Li14MnCuO9 (space group P3, trigonal) by DFT (r2SCAN) (remark: doubtful: the run may have ended in a false, metastable or unconverged electronic or spin state) -> magnetization M 0.20 μB/atom
La6Bi3PSe2 (space group C2/m, monoclinic) by DFT (r2SCAN) -> DOS near EF (about ±0.4 eV) 0.381 states/eV per atom, VRH shear modulus G 34.35 GPa, polycrystalline Young's modulus (Hill) 86.64 GPa, Poisson's ratio (Hill) 0.261, aggregate compressional wave velocity VP 3.887 km s⁻¹, transverse wave speed cT in a polycrystalline solid 2.209 km s⁻¹
Ta4Ru (space group I4/m, tetragonal) by DFT (LDA) -> DOS near EF (about ±0.2 eV) 0.641 states/eV per atom
TlGaF6 (space group R-3, rhombohedral), ε_biax = -1.5% in the (0001) plane by QSGW -> calculated VBM–CBM gap 8.27 eV
Sn2Ge2Si3 (space group R3m, rhombohedral) by WC (remark: doubtful: it includes the strain energy of another functional's geometry) -> ΔEf 0.11 eV/atom
TaAu (space group Cmme, orthorhombic) by MACE-MPA-0 (machine-learned potential) -> ΔEf -0.10 eV/atom
W3VSi8 (space group Cmmm, orthorhombic) by rev-vdW-DF2 -> DOS near EF (about ±0.4 eV) 0.242 states/eV per atom
Cu2AsCl (space group P3m1, trigonal), 1.5 GPa by DFT (r2SCAN) -> DOS near EF (about ±0.2 eV) 0.391 states/eV per atom, ⟨vF⟩ 4.797 10⁵ m/s
RuNi2Pt2Pd (space group P4/mmm, tetragonal), ε_biax = +1% in the (001) plane by WC -> DOS near EF (about ±0.2 eV) 1.544 states/eV per atom, spin polarisation in the vicinity of the Fermi level -38.38 %, largest on-site spin moment 0.550 μB
CsFe2P2 (space group I4/mmm, tetragonal) by optB88-vdW (remark: doubtful: it includes the strain energy of another functional's geometry) -> ΔEf -0.57 eV/atom
Lu2S3 (space group R-3m, rhombohedral), ε_biax = +2% in the (0001) plane by r2SCAN+rVV10 -> me* 0.64 m_e
Al2Te3 (space group I41md), +2.4% uniaxial strain along [110] by DFT (r2SCAN) -> calculated VBM–CBM gap 2.07 eV [observed: unstrained Al2Te3 (phase not stated): band gap 2.5 eV]
Pb2ZnS3 (space group I4/mmm, tetragonal) by DFT (r2SCAN) -> theoretical density 6.542 g/cm^3, avg. NN distance rNN 2.476 Å, a 4.148 Å, lattice parameter c 16.99 Å, mean bond length between the Zn site and its 6 nearest neighbours 2.724 Å
ScMnPb (space group P4/nmm, tetragonal), with the lattice vectors of ScMnGe by DFT (PBEsol) -> avg. NN distance rNN 2.638 Å, mean bond length between the Pb site and its 9 nearest neighbours 2.669 Å
AgTe2O5 (space group C2/c, monoclinic), ε_biax = +0.8% in the (001) plane by r2SCAN+D3(BJ) -> DOS near EF (about ±0.4 eV) 0.248 states/eV per atom, strain energy Es 0.509 meV per atom, average in-plane normal stress (+ tensile, − compressive) 0.809 GPa
Re5Ga (space group Cmmm, orthorhombic), with the lattice vectors of Mn5Ga by optB86b-vdW -> DOS near EF (about ±0.2 eV) 0.585 states/eV per atom